Within SevenNet-l3i5 (machine-learned potential), CsKTeF6 (space group P312) is found to have a C$_{44}$ of 7.36 GPa, a ν (Hill average) of 0.341, a longitudinal wave speed c$_{L}$ in a polycrystal of 3.007 km/s, an aggregate shear-wave velocity V$_{S}$ of 1.476 km/s and a Debye temperature from elastic wave velocities of 170.2 K.
Within PET-OMat-S (machine-learned potential), Co1 Nb1 Sn1 (space group P$\bar{6}$2m, No. 189) is found to have a C$_{44}$ of 81.17 GPa, a ν (Hill average) of 0.382, a longitudinal wave speed c$_{L}$ in a polycrystal of 4.878 km/s, an aggregate shear-wave velocity V$_{S}$ of 2.134 km/s and a Debye temperature from elastic wave velocities of 281.4 K.
Ni1 Pt1 Si2 Ti2 (space group R3m, No. 160) was studied in PET-OMat-S (machine-learned potential), where its C$_{44}$ equals 78.96 GPa, its ν (Hill average) equals 0.286, its longitudinal wave speed c$_{L}$ in a polycrystal equals 6.179 km/s, its aggregate shear-wave velocity V$_{S}$ equals 3.381 km/s and its Debye temperature from elastic wave velocities equals 447.2 K.
Within MEAM (force field), Co1 Mn3 Ni12 (space group P4/mmm, No. 123) is found to have a C$_{44}$ of 100.9 GPa, a ν (Hill average) of 0.315, a longitudinal wave speed c$_{L}$ in a polycrystal of 5.730 km/s, an aggregate shear-wave velocity V$_{S}$ of 2.981 km/s and a Debye temperature from elastic wave velocities of 443.7 K.
Within MACE-MPA-0 (machine-learned potential), C1 Ge3 Sn8 (space group P3m1, No. 156) is found to have a C$_{44}$ of 10.04 GPa, a ν (Hill average) of 0.359, a longitudinal wave speed c$_{L}$ in a polycrystal of 3.299 km/s, an aggregate shear-wave velocity V$_{S}$ of 1.545 km/s and a Debye temperature from elastic wave velocities of 168.7 K.
Within MACE-MPA-0 (machine-learned potential), Hf2TaWCr8 (space group P-4m2) is found to have a C$_{44}$ of 76.55 GPa, a ν (Hill average) of 0.343, a longitudinal wave speed c$_{L}$ in a polycrystal of 5.113 km/s, an aggregate shear-wave velocity V$_{S}$ of 2.500 km/s and a Debye temperature from elastic wave velocities of 344.2 K.
Within r²SCAN, Cr5Au3 (space group P4/mmm) (remark: doubtful: it relaxed to a cell whose proportions differ from the given one's by over 8%) is found to have a C$_{44}$ of 72.62 GPa and a largest local spin magnetic moment μ$_{spin}$ of 3.802 μ_B.
Cu2Ge (space group Fm-3m) was studied in LDA, where its C$_{44}$ equals 31.83 GPa, its ν (Hill average) equals 0.422, its longitudinal wave speed c$_{L}$ in a polycrystal equals 4.508 km/s, its aggregate shear-wave velocity V$_{S}$ equals 1.652 km/s and its Debye temperature from elastic wave velocities equals 231.0 K.
Mg1 Pd2 Sr1 Zn1 (space group I$\bar{4}$m2, No. 119) was studied in PET-MAD-S 1.6 (machine-learned potential), where its C$_{44}$ equals 26.96 GPa, its ν (Hill average) equals 0.340, its longitudinal wave speed c$_{L}$ in a polycrystal equals 3.927 km/s, its aggregate shear-wave velocity V$_{S}$ equals 1.932 km/s and its Debye temperature from elastic wave velocities equals 235.1 K.
Hf1 Mg1 Sb2 Ti2 (space group I4mm, No. 107) (lattice fixed to that of HfMgTi$_{2}$Bi$_{2}$) was studied in GGA-PBEsol, where its C$_{44}$ equals 19.91 GPa, its ν (Hill average) equals 0.305, its longitudinal wave speed c$_{L}$ in a polycrystal equals 3.968 km/s, its aggregate shear-wave velocity V$_{S}$ equals 2.102 km/s and its Debye temperature from elastic wave velocities equals 250.0 K.
Bi2 Mg1 Sn1 (space group P4/mmm, No. 123) was studied in PET-OMat-S (machine-learned potential), where its C$_{44}$ equals 8.84 GPa, its ν (Hill average) equals 0.398, its longitudinal wave speed c$_{L}$ in a polycrystal equals 2.672 km/s, its aggregate shear-wave velocity V$_{S}$ equals 1.102 km/s and its Debye temperature from elastic wave velocities equals 121.4 K.
Within MACE-MPA-0 (machine-learned potential), Al2 P2 Sr1 (space group P6$_{3}$/mmc, No. 194) is found to have a C$_{44}$ of 45.17 GPa, a ν (Hill average) of 0.242, a longitudinal wave speed c$_{L}$ in a polycrystal of 6.540 km/s, an aggregate shear-wave velocity V$_{S}$ of 3.813 km/s and a Debye temperature from elastic wave velocities of 444.0 K.